Simulation summary

Co8Fe4Si3Ge (Pm-3m) / OFR2 / density of states within about 0.4 eV of the Fermi energy: 0.871 states/eV per atom / DOS spin polarization near EF: -59.11 % / highest spin magnetic moment among all atomic sites: 2.899 μB
Co9Hf2Zr (C2/m, monoclinic) / DFT (r2SCAN) / density of states within about 0.4 eV of the Fermi energy: 1.010 states/eV per atom / DOS spin polarization near EF: -49.73 % / highest spin magnetic moment among all atomic sites: 1.634 μB
UMoN4 (P4/mmm) / OFR2 / density of states within about 0.4 eV of the Fermi energy: 0.594 states/eV per atom
CSiZr3 (Cmcm, orthorhombic) / DFT (r2SCAN) / density of states within about 0.4 eV of the Fermi energy: 0.575 states/eV per atom